interstitial P in the subsurface of Si-terminated CoSi$_{2}$(111), 2.0 phosphorus atoms per nm², in the most stable of the sites lying 2.58 to 5.16 Å under the surface | r2SCAN+rVV10 on rescaled rev-vdW-DF2 geometries (remark: the same calculation in rev-vdW-DF2 missed its lab check on pure metals; the thin clean slab is slightly more stable with its upper planes slid; metastable, as a structure with a displaced host atom lies over 1 eV lower) | E$_{abs}$(P) vs. PH$_{3}$(g) − 3/2 H$_{2}$(g) (exothermic if < 0): 3.02 eV | ΔE vs. P(ads): 3.57 eV
interstitial Cl in the subsurface of Al-terminated RuAl(100), Cl coverage of 1.4 atoms/nm², most favorable site at most 2.15 Å beneath the surface | r2SCAN+rVV10 on rescaled rev-vdW-DF2 geometries (remark: the same calculation in rev-vdW-DF2 missed its lab check on pure metals; a host atom moved far off its site) | E$_{abs}$ of Cl (gas ref. HCl − 0.5 H$_{2}$, exothermic negative): 5.28 eV | ΔE vs. Cl(ads): 7.30 eV
interstitial hydrogen just below the iridium (111) surface, H coverage of 1.7 atoms/nm², most favorable site at most 2.15 Å beneath the surface | BEEF-vdW on rescaled rev-vdW-DF2 geometries (remark: the same calculation in rev-vdW-DF2 missed its lab check on pure metals) | hydrogen absorption energy E$_{abs}$ referenced to gas-phase 1/2 H$_{2}$ (negative values are exothermic): 1.27 eV | ΔE vs. H(ads): 1.59 eV
interstitial nitrogen just below the tungsten (110) surface, 1.8 nitrogen atoms per nm², in the most stable of the sites lying 2.15 to 4.3 Å under the surface | RPBE on rescaled rev-vdW-DF2 geometries (remark: the same calculation in rev-vdW-DF2 missed its lab check on pure metals) | E$_{abs}$(N) vs. NH$_{3}$(g) − 3/2 H$_{2}$(g) (exothermic if < 0): 2.55 eV | ΔE vs. N(ads): 3.30 eV
Al/Ni-terminated NiAl(110) with N in a subsurface interstitial position, N coverage of 1.4 atoms/nm², most favorable site at most 2.15 Å beneath the surface | r2SCAN+rVV10 on rescaled rev-vdW-DF2 geometries (remark: the same calculation in rev-vdW-DF2 missed its lab check on pure metals) | E$_{abs}$(N) vs. NH$_{3}$(g) − 3/2 H$_{2}$(g) (exothermic if < 0): 1.60 eV | ΔE vs. N(ads): 1.07 eV
interstitial P atom beneath the tetragonal MoSi$_{2}$(112) surface with Si termination, P coverage of 1.2 atoms/nm², most favorable site at most 2.15 Å beneath the surface | BEEF-vdW on rescaled rev-vdW-DF2 geometries (remark: the same calculation in rev-vdW-DF2 missed its lab check on pure metals; a host atom moved far off its site; metastable, as a structure with a displaced host atom lies over 1 eV lower) | E$_{abs}$(P) vs. PH$_{3}$(g) − 3/2 H$_{2}$(g) (exothermic if < 0): 3.44 eV | ΔE vs. P(ads): 4.44 eV
interstitial nitrogen just below the rhodium (111) surface, 1.8 nitrogen atoms per nm², in the most stable of the sites lying 2.15 to 4.3 Å under the surface | rev-vdW-DF2 (remark: this method missed its lab check on pure metals) | E$_{abs}$(N) vs. NH$_{3}$(g) − 3/2 H$_{2}$(g) (exothermic if < 0): 2.49 eV | ΔE vs. N(ads): 2.16 eV
Al/Sc-terminated Al$_{3}$Sc(111) with F in a subsurface interstitial position, F coverage of 1.1 atoms/nm², most favorable site at most 2.15 Å beneath the surface | RPBE on rescaled rev-vdW-DF2 geometries (remark: the same calculation in rev-vdW-DF2 missed its lab check on pure metals) | E$_{abs}$ of F (gas ref. HF − 0.5 H$_{2}$, exothermic negative): 0.57 eV | ΔE vs. F(ads): 2.06 eV
interstitial carbon just below the silicon-terminated (111) surface of C54-phase TiSi$_{2}$, axes a < b < c, 1.5 C atoms/nm², most stable site 2.15 to 4.3 Å deep | r2SCAN+rVV10 on rescaled rev-vdW-DF2 geometries (remark: the same calculation in rev-vdW-DF2 missed its lab check on pure metals; the clean surface is partly reconstructed) | carbon absorption energy from CH$_{4}$ gas with release of 2 H$_{2}$ to the gas phase (positive = endothermic): 3.16 eV
interstitial C in the subsurface of Si-terminated IrSi(011), axes b < a < c, 1.3 C atoms/nm², most stable site 2.15 to 4.3 Å deep | rev-vdW-DF2 (remark: this method missed its lab check on pure metals; a whole plane shifted sideways, so it may depend on the slab's size) | carbon absorption energy from CH$_{4}$ gas with release of 2 H$_{2}$ to the gas phase (positive = endothermic): 3.33 eV | ΔE vs. C(ads): 0.56 eV
interstitial nitrogen just below the ruthenium (10$\bar{1}$0) surface, 1.4 nitrogen atoms per nm², in the most stable of the sites lying 2.15 to 4.3 Å under the surface | RPBE on rescaled rev-vdW-DF2 geometries (remark: the same calculation in rev-vdW-DF2 missed its lab check on pure metals) | E$_{abs}$(N) vs. NH$_{3}$(g) − 3/2 H$_{2}$(g) (exothermic if < 0): 3.09 eV | ΔE vs. N(ads): 2.63 eV
subsurface interstitial Si under the Mo(111) surface, 1.9 Si atoms/nm², most stable site 2.15 to 4.3 Å deep | rev-vdW-DF2 (remark: this method missed its lab check on pure metals) | absorption energy (Si taken from solid Si, negative if exothermic): 4.78 eV | ΔE vs. Si(ads): 6.39 eV